First-principles data

We ran ωB97M-V/SMD//B3LYP-D4 on TS1 (Zr(OH)F2-OZr(OH)3 + HF, Zr–O cleavage, ZrO2 cluster model, aq.) (3 further explicit waters, etchant at 1 mol/L, a path on which the metal first binds the new group; at this point: Zr-F forms and H transfer) and found that its Wiberg bond index of the Zr–O bond to the leaving group is 0.89, its central Zr atomic charge (IAO) is 1.83 e, its IAO partial charge of the leaving oxygen atom is -0.82 e and its Zr-F Wiberg bond order (forming bond) is 0.04.

We ran r2SCAN on interstitial H near the Ge(001)/Al2O3 interface (0.9 Å into the amorphous Al2O3 from interface 1, the upper (001) face of Ge against Al2O3, bonded to 1 O at charge +1, bonded to 1 O at charge -1) (remark: one site in one model; one charge is only metastable; includes a wider rearrangement of the stack; the H stays a proton, with its electrons on the stack's own atoms; the same calculation in HSE06 missed its lab check) and found that its (+1/0) charge transition level above the Ge VBM is 0.38 eV and its (0/-1) charge transition level above the Ge VBM is -0.02 eV.

When the Au_Si–Se_Si complex in diamond cubic Si (spin magnetic moments of 1 and 0 μB in charge states 0 and -1, respectively) is calculated with DD-r2SCAN (remark: from an extrapolated curve; such barriers missed their lab check, and real ones can be far lower), the classical electron capture barrier at charge 0 from the configuration coordinate diagram is 0.00 eV and the hole capture barrier Eb (classical, CCD, initial charge state q = -1) is 1.16 eV.

When a Ga atom (bonded to 5 O; 2.66 Å from the defect) at interstitial H (charge -1; as a hydroxyl; nearest metals Ga at 2.6 Å, Ga at 2.7 Å, In at 2.7 Å, In at 2.8 Å and In at 3.2 Å) in amorphous indium gallium zinc oxide with an atomic ratio of In:Ga:Zn = 3:1:1 is calculated with r2SCAN (remark: not checked against measurements; a learned potential made the glass; metals trap two of the electrons, and in HSE06 such forms are almost never as stable as charge +1; without the cell's charged background, about 0.2 eV higher per unit of positive charge; with the core hole its sign may differ), the initial-state contribution to the Ga 1s binding energy shift from the average over Ga atoms in the defect-free film is 0.02 eV and the initial-state Ga 1s core-level shift (CLS) from the same atom's binding energy in the pristine structure is 0.12 eV.

We ran optB88-vdW//rev-vdW-DF2 on the decomposition of SiBr2Cl2* to SiBr2Cl* and Cl* on the Sc/Si-terminated (010) surface of ScSi indexed with c < a < b (remark: the same calculation in rev-vdW-DF2 missed its lab check; it probably has a faster way to split; only an estimate, as no saddle converged; a reactant or product has no intact minimum) and found that its transition-state energy relative to the gas-phase reactant is -0.62 eV.

When layered hexagonal AlN alloyed with Y (33.3% of the cation sublattice), flat layers imposed (on a wurtzite-phase (0001) template at 0% epitaxial strain, single quasirandom Al32Y16N48 supercell) is calculated with r2SCAN+rVV10 (remark: not checked against measurements), the energy referenced to the wurtzite film is 334.6 meV per formula unit.

When an O atom (bonded to 2 Ga and 2 Zn; 2.81 Å from the defect) at an O vacancy with one H 5.5 Å away (charge +1; as H on metal; the missing O was bonded to 1 In and 2 Ga; the metals nearest to the vacant site are Ga at 1.8 Å, Ga at 2.1 Å, In at 2.3 Å, Ga at 2.8 Å and Ga at 3.3 Å) in amorphous indium gallium zinc oxide with an atomic ratio of In:Ga:Zn = 2:3:1 is calculated with LAK on r2SCAN geometries (remark: such values missed their lab check; a learned potential made the glass), the nuclear quadrupole coupling constant C_Q of ¹⁷O is 2.59 MHz.

We ran DD-RSH-CAM on a bromine-for-arsenic substitution in ordered In0.25Al0.75As (No. 215) (an ordered alloy) and found that its shortest Br–Al bond length, q = 0 is 2.47 Å and its distance of the Br atom from the lattice site, charge 0 is 0.99 Å.

We ran r2SCAN on Ti-substituted Pca2₁ Hf0.5Zr0.5O2, 12.5% of cation sites ((001) film with εxx = εyy = -2% in the film plane, one Hf14Zr14Ti4O64 SQS supercell, all polar units switched together via the tetragonal phase) (remark: not checked against measurements) and found that its polarisation switching barrier is 72.0 meV per formula unit, its total energy change on polarization reversal with the dopant configuration frozen is 3.1 meV per formula unit and its c-axis spontaneous polarization, half the polarization change on switching is 60.1 μC/cm².

When the reaction O-H* + O-Mg(OH)* → (O)2Mg* + H2O (condensation; following O-H* + MgCp2 → O-Mg(C5H5)* + CpH and then O-Mg(C5H5)* + H2O → O-Mg(OH)* + CpH; the grafted Mg is bonded to one O and two OH of the surface) on non-crystalline SiO2 bearing 4.1 surface OH groups per nm² (1.45 nm² supercell) is calculated with HSE06-D3(BJ)//r2SCAN+rVV10 (remark: not checked against measurements; one patch of a glass that a learned potential made; the starting surface has a lower form), the energy of reaction including desorption of the gaseous product is 0.92 eV, the ΔE_rxn to the adsorbed products, prior to product desorption is -0.12 eV and the energy of desorption of the volatile reaction product is 1.05 eV.

When an O atom (bonded to 2 In and 2 Zn; to 3 In and 1 Zn without the defect; 2.24 Å from the defect) at interstitial H (charge -1; as H on metal; nearest metals Zn at 1.7 Å, In at 1.8 Å, In at 2.8 Å, In at 2.8 Å and Ga at 3.4 Å) in amorphous indium gallium zinc oxide with an atomic ratio of In:Ga:Zn = 3:1:2 is calculated with r2SCAN (remark: not checked against measurements; a learned potential made the glass; usually not the lowest form at this charge; without the cell's charged background, about 0.2 eV higher per unit of positive charge; with the core hole its sign may differ), the initial-state contribution to the O 1s binding energy shift from the average over O atoms in the defect-free film is -0.13 eV and the initial-state O 1s core-level shift (CLS) from the same atom's binding energy in the pristine structure is -0.29 eV.

When a Zn atom (bonded to 4 O; 3.91 Å from the defect) at an O vacancy holding one H (charge -1; as H on metal; the missing O was bonded to 1 In and 3 Zn; nearest metals In at 1.7 Å, Zn at 1.9 Å, Zn at 2.0 Å, Zn at 2.2 Å and Zn at 3.1 Å) in amorphous In-Zn mixed oxide with a molar In-to-Zn ratio of 1:3 is calculated with HSE06 on r2SCAN geometries (remark: such values missed their lab check; a learned potential made the glass; it may ionize in a larger cell; metals trap two of the electrons, and in HSE06 such forms are almost never as stable as charge +1), the C_Q (e²qQ/h) of ⁶⁷Zn is 13.2 MHz.

When single Mg atom on unsupported 1H-phase MoSe2 monolayer with a Mo vacancy and three of the Se atoms bonded to it also missing, cut from the upper face (TS for passing through the sheet) is calculated with r2SCAN+rVV10, the vertical displacement from the sheet midplane, upward positive is -0.34 Å, the Bader charge of Mg is 1.59 e, the Hirshfeld magnetic moment of Mg is 0.00 μB, the total magnetic moment is 0.0 μB, the nearest-neighbour Mg–Se distance is 2.45 Å and the sheet deformation energy is 1.06 eV.

When the point defect Pt_Be in wurtzite BeO (P63mc) is calculated with DD-RSH-CAM (remark: spin-orbit coupling matters here, and is left out; less sure for a partly filled d or f shell; the host's gap may be too wide), the trap level Et − Ev (2+/+) is 2.95 eV, the trap depth Ec − Et (2+/+) is 8.72 eV, the trap level Et − Ev (+/0) is 4.62 eV, the donor ionization energy (+/0) is 7.04 eV, the acceptor ionization energy (0/−) is 5.98 eV and the trap depth Ec − Et (0/−) is 5.69 eV.

We ran r2SCAN+rVV10 on the etch step (*Ge)3GeBr + HF(g) → (*Ge)2GeBrF + *GeH (HF breaking the Ge-Ge back bond) on (111) surface of germanium with every outermost atom terminated by a single bromine atom (1.25 nm² surface cell) (remark: this method missed its lab check on barriers; a higher saddle may lie on the way; other bonds change too; the product probably lies well above its usual form) and found that its reverse barrier is 1.00 eV.

We ran ωB97M-V//ωB97X-D3(BJ) on the O-atom transfer Co(CH2CHCH2)(CO)2(g) + N2O(g) → CoO(CH2CHCH2)(CO)2(g) + N2(g) and found that its κ_Eck (highest-energy TS, triplet channel, 100 °C) is 1.4, its κ_Eck (highest-energy TS, triplet channel, 200 °C) is 1.2, its κ_Eck (highest-energy TS, triplet channel, 300 °C) is 1.1 and its κ_Eck (highest-energy TS, triplet channel, 400 °C) is 1.1.